Q: What does the free ion's multiplets give for LiEuOTe (P4/nmm)?
A: The free f ion's effective moment at 300 K is 3.1 μB.